{"compound": "amorphous InGaZnO4 of low density (5.53 g/cm³)", "system": "O atom (neighbours Zn at 2.02 Å (which has 5 O), Zn at 2.06 Å (4 O), In at 2.17 Å (5 O), In at 2.22 Å (6 O)), defect-free, quenched sample 6, 1 eV broadening, energy scale calibrated to ZnO's measured peak", "method": "LAK with a full core hole on r2SCAN geometries", "remark": "not checked against measurements; a learned potential made the glass", "peak cross-section of the O K-edge absorption (1st of 3 peaks) [Mb]": 1.27, "peak cross-section of the O K-edge absorption (2nd of 3 peaks) [Mb]": 0.72, "peak cross-section of the O K-edge absorption (3rd of 3 peaks) [Mb]": 0.46}
{"compound": "monoclinic zirconium(IV) oxide", "system": "F–Al defect pair (Fᵢ–Al_Zr), charge -1, spin 1/2, about C1 symmetry, nucleus: Al with 5 O at 1.83 to 2.14 Å, part of the defect, 3.62 Å from the atom with the most spin", "method": "r2SCAN on HSE06 geometries", "remark": "this charge is never the stable one", "quadrupole coupling eQVzz/h of ²⁷Al [MHz]": 6.55, "net spin on the atom (in its Voronoi cell) [electrons]": 0.000}
{"compound": "zirconium disilicide", "space_group": "Cmcm", "system": "suspended 0.59 nm diameter [001]-oriented nanowire, 6-atom Zr₂Si₄ repeat unit, axial transport at 300 K", "method": "r2SCAN", "remark": "not checked against measurements; magnetic here, unlike the bulk, perhaps spuriously", "ballistic conductance [G₀]": 2.51, "ballistic conductance per cross-sectional area [×10¹⁵ S/m²]": 0.708, "ratio to the bulk's ballistic conductance per area": 1.89, "ratio to the bulk's conductivity (at the same constant relaxation time)": 1.64, "share of the ballistic conductance in the majority spin channel [%]": 80}
{"compound": "diffusion of the interstitial Cl in bulk WC-type TaN", "method": "r2SCAN", "remark": "not checked against measurements; the defect's lowest form includes an antisite, and might come apart; some host atoms leave their sites in the lowest form", "migration barrier [eV]": 4.17}
{"compound": "W_Zn-doped MgZnO₂ (Pmc21) at 12.5% site fraction, 2.6×10²¹ W/cm³", "system": "ordered alloy, periodic neutral dopants, undoped r2SCAN lattice, site symmetry m, no SOC", "method": "LAK on r2SCAN geometries", "remark": "not checked against measurements; the host is distorted throughout the cell; another form is close in energy, and other methods may prefer it", "magnetic moment per dopant [μB]": 2, "magnetic moment on W [μB]": 1.50, "magnetic moment on W's neighbors [μB]": 0.12}
{"compound": "NiSi2", "space_group": "Fm-3m", "system": "Al on Si's site near Si on Ni's site", "method": "LAK + defect scattering theory", "remark": "not checked against measurements; the real crystal may never be dilute in its defects", "residual resistivity in the dilute limit [μΩ cm per at.%]": 18.3}
{"compound": "Si–H bond-breaking reaction of the model silicon cluster Si(SiH₃)F₂-H with NH₂O⁻ in water", "system": "3 additional explicit water molecules, 1 M etchant, associative mechanism", "method": "ωB97M-V/SMD//B3LYP-D4", "remark": "this method missed its lab check", "electronic energy of the reactant complex relative to the separated reactants [kJ/mol]": -28.9, "electronic energy of the first transition state relative to the separated reactants (Si-O forms and H transfer) [kJ/mol]": -31.6, "electronic energy of the first intermediate relative to the separated reactants (adduct) [kJ/mol]": -125.3, "electronic energy of the second transition state relative to the separated reactants (Si-O forms and H transfer) [kJ/mol]": -77.3, "electronic energy of the second intermediate relative to the separated reactants (adduct) [kJ/mol]": -111.0, "electronic energy of the third transition state relative to the separated reactants (Si-H breaks and H transfer) [kJ/mol]": -68.7}
{"compound": "GaN(0001) with 0.75 ML Cl (three per four top-layer Ga atoms)", "system": "one impact of a neutral 15 eV Ar atom, normal incidence, aimed at a point 0.1 Å from the middle of the widest gap between the top atoms, trajectory passing 0.89 Å from Ga 0.1 Å below the top and 0.96 Å from N 0.7 Å below the top, slab at 0 K", "method": "r2SCAN molecular dynamics", "remark": "not checked against measurements; one trajectory, not a mean", "kinetic energy of the reflected Ar [eV]": 2.46, "share of its energy that the reflected Ar keeps [%]": 16.4, "exit angle of the reflected Ar (from the normal) [degrees]": 6, "scattering angle of the reflected Ar (from its incident direction) [degrees]": 174}
{"compound": "isolated slab with 5 metal-atom layers built from bulk P42/nmc HfO₂ in the (101) orientation", "system": "Miller indices referred to a 3.6 × 3.6 × 5.2 Å cell, 4 HF adsorbed per 45 Å² surface cell on each side", "method": "r2SCAN+rVV10", "remark": "not checked against measurements; the bare film is only metastable; it may have no barrier to the lower form; sensitive to the arrangement of H; only metastable", "change in ionisation energy from the bare film (from the bulk band edge, mean of both faces) [eV]": -1.04}
{"compound": "HfC", "space_group": "Fm-3m", "system": "dissolved Sb, rich limits set by the pure elements or spontaneous vacancies, ignoring other compounds", "method": "RPBE on r2SCAN geometries", "remark": "the same calculation in r2SCAN missed its lab check; this route is in doubt", "equilibrium activation energy of diffusion by Hf vacancies, from its most stable site (Hf-rich) [eV]": 11.42, "equilibrium activation energy of diffusion by Hf vacancies, from its most stable site (C-rich) [eV]": 9.39}
{"compound": "amorphous In-Ga-Zn-O (In:Ga:Zn = 2:1:2)", "system": "In atom (bonded to 5 O; 2.72 Å from the defect) at interstitial H (charge -1; as a hydroxyl; nearest metals In at 2.6 Å, In at 2.7 Å, Ga at 2.7 Å, In at 2.8 Å and In at 3.0 Å)", "method": "LAK on r2SCAN geometries", "remark": "such values missed their lab check, which had only other elements; a learned potential made the glass; it may ionize in a larger cell; metals trap two of the electrons, and in HSE06 such forms are almost never as stable as charge +1; includes a lasting rearrangement of the glass", "quadrupole coupling C_Q of ¹¹⁵In [MHz]": 265}
{"compound": "otherwise H-passivated Si(110) surface", "system": "reaction SbH3(g) → SbH2* + H* (dissociative adsorption) at two top atoms that face each other across a trough (bare Si and bare Si), A = 1.25 nm² per surface cell", "method": "RPBE//r2SCAN+rVV10", "remark": "not checked against measurements", "reaction energy (from the separated reactants to the product) [eV]": -2.09}
{"compound": "Al(N(CH3)2)2(Me-amd) adsorbed on Al/Cu-terminated η2-CuAl(001) (axes b < c < a)", "system": "Me-amd: N,N'-dimethylacetamidinate", "method": "detailed balance with unit sticking on rev-vdW-DF2", "remark": "this method missed its lab check on binding energies", "log10 of the desorption rate constant in s⁻¹ (200 °C)": -8.4, "log10 of the desorption rate constant in s⁻¹ (300 °C)": -3.0, "log10 of the desorption rate constant in s⁻¹ (400 °C)": 0.8}
{"compound": "a shorted capacitor of wurtzite Al0.67Sc0.33N (0001) between Ti-ended TiN(111) electrodes", "system": "8 cation planes thick, ordered alloy with zigzag chains of the rarer cation, rock-salt TiN strained to fit the film, abrupt single-domain model, polarized from bottom to top, with one N vacancy in the layer of cation plane 2 from the bottom, one per 55 Å², neutral cell, planes counted from the interface that the polarization points away from", "method": "r2SCAN+rVV10", "remark": "not checked against measurements; the electrode is strained by up to 5.6%", "defect-induced band shift relative to the Fermi level in cation plane 7 [eV]": -0.09, "defect-induced band shift relative to the Fermi level in cation plane 8 [eV]": -0.05}
{"compound": "diffusion of the Al vacancy along the coincidence interface of NiAl(110) with N-terminated wurtzite AlN(000-1)", "system": "domain-matched at 8:11 surface unit cells, 12.4° twist, AlN carrying strains of 3.7% and -2.7%", "method": "PBEsol", "remark": "the same calculation in r2SCAN missed its lab check; an idealized interface", "segregation energy from the same defect in bulk NiAl (negative if bound) [eV]": -1.40}
{"compound": "Al-site Si near the a-Al₂O₃/a-SiO₂ interface", "system": "1.0 Å into the amorphous Al2O3 from interface 2, at a site bonded to 4 O, Fermi level at the VBM of amorphous Al2O3, against Si and fcc Al", "method": "r2SCAN", "remark": "one site in one model; not checked against measurements", "formation energy (charge +1) [eV]": -1.19}
{"compound": "(Ga, Li)-codoped rock-salt MgO (2 Ga and 2 Li replacing Mg, 16 formula units)", "system": "lowest-energy arrangement identified, zero stress, space group P4/mmm", "method": "DD-PBE0 on r2SCAN+rVV10 geometries", "remark": "not checked against measurements", "theoretical band gap [eV]": 7.16}
{"compound": "HCl-mediated Sn–O bond scission in the SnO₂ model cluster Sn(OH)₂F-OSn(OH)₃ in water", "system": "3 additional explicit water molecules, 1 M preassociated etchant, incoming ligand binds to the metal first", "method": "r2SCAN-D4/SMD//B3LYP-D4", "remark": "this method missed its lab check; includes the metal's uptake of water; the metal may hold too few waters; forms with a further bridge, which can be much lower, were left out", "Gibbs energy of the reactant complex relative to the separated reactants (25 °C) [kJ/mol]": -104.1, "Gibbs energy of the first transition state relative to the separated reactants (Sn-Cl forms, 25 °C) [kJ/mol]": -88.3, "Gibbs energy of the intermediate relative to the separated reactants (with the bond whole and a new group other than water on the metal, 25 °C) [kJ/mol]": -152.3, "Gibbs energy of the second transition state relative to the separated reactants (Sn-O breaks, 25 °C) [kJ/mol]": -103.9, "Gibbs energy of the product complex relative to the separated reactants (25 °C) [kJ/mol]": -122.7}
{"compound": "a 6-atom Re cluster on bare WC(0001), ending in W", "system": "lowest form found, unreacted with the surface", "method": "PBEsol", "remark": "the same calculation in r2SCAN+rVV10 missed its lab check", "binding energy per atom against isolated adatoms (positive if bound) [eV]": 0.63, "energy to detach one atom as an isolated adatom [eV]": 1.32, "energy per atom relative to the bulk metal [eV]": 1.09, "binding energy per atom against free atoms (positive if bound) [eV]": 7.70, "energy to split into adsorbed clusters of 4 and 2 atoms [eV]": 2.14, "energy to split into adsorbed clusters of 3 and 3 atoms [eV]": 2.50}
{"compound": "reaction SiH3N(CH3)2* → N(CH3)2* + SiH3* on Si-terminated NbSi2(10-12) precovered with 3.9 N(CH3)2 per nm²", "system": "in-plane cell area 1.53 nm²", "method": "optB88-vdW//rev-vdW-DF2", "remark": "the same calculation in rev-vdW-DF2 missed its lab check on clean surfaces' barriers; the layer rearranges into a higher form than its reference, and a lower one may exist; the barrier may be far too high, as the top wasn't joined to the reactant; a lower path, on which other bonds change too, may exist; no saddle, as the path falls straight to the products", "energy of the proposed path's top relative to the gas-phase reactant [eV]": 0.95}
{"compound": "scandium trialuminide", "space_group": "Pm-3m", "system": "L1_2 phase, under uniaxial tensile stress along [210]", "method": "r2SCAN", "transverse strain (perpendicular to the load and to [001], at 15% tensile strain) [%]": -1.7, "transverse strain (perpendicular to the load and to [001], at 17.5% tensile strain) [%]": -1.7, "transverse strain (perpendicular to the load and to [001], at 18.8% tensile strain) [%]": -1.7, "transverse strain (perpendicular to the load and to [001], at 20% tensile strain) [%]": -1.3}
{"compound": "(10-10) LaCl₃", "system": "reaction La* + PEt3(g) → La(PEt3)* at a top La atom (originally bonded to 8 Cl), surface area of 1.96 nm² per cell", "method": "RPBE//r2SCAN+rVV10", "remark": "not checked against measurements", "reaction energy of the ligand's uptake [eV]": -0.18}
{"compound": "wet-chemical oxidation of the Si-H bond in SiF₃-H with an aqueous H₂O₂ solution", "system": "explicit solvation by 3 extra waters, 1 molar etchant, oxidation in more than one elementary step", "method": "r2SCAN-D4/SMD//B3LYP-D4", "remark": "this method missed its lab check", "Gibbs energy barrier at 25 °C (largest rise from the reactants or any minimum reached first) [kJ/mol]": 23.3, "log10 of the Eyring rate per bond in s⁻¹ (25 °C, 1 mol/L of etchant)": 8.7}
{"compound": "(101) surface of α-cristobalite SiO₂ with 4.9 Q³ silanols per nm²", "system": "reaction Zr-O-H* + SiH3(NiPr2) → Zr-O-SiH3* + HNiPr2 (next cycle's ligand exchange; following O-H* + ZrCl4 → O-ZrCl3* + HCl and then O-ZrCl3* + H2O → O-ZrCl2(OH)* + HCl and then O-ZrCl2(OH)* + H2O → O-ZrCl(OH)2* + HCl and then O-ZrCl(OH)2* + H2O → O-Zr(OH)3* + HCl; the grafted Zr is bonded to one O and one OH of the surface), in-plane supercell area of 1.63 nm²", "method": "r2SCAN+rVV10", "highest occupied level of the slab (before the step, relative to vacuum) [eV]": -7.67, "lowest unoccupied level of the slab (before the step, relative to vacuum) [eV]": -1.26, "highest occupied level of the slab (after the step, with any gaseous product gone, relative to vacuum) [eV]": -7.50, "lowest unoccupied level of the slab (after the step, with any gaseous product gone, relative to vacuum) [eV]": -1.40}